DFT results

According to HSEsol, MgSnP2 (I-42d) (remark: without LO-TO splitting) has a highest zone-center phonon of 374 cm⁻¹. According to HSE06, Co3(C2O4)(SeO3)2 (C2/m) has a calculated least direct gap of 3.38 eV.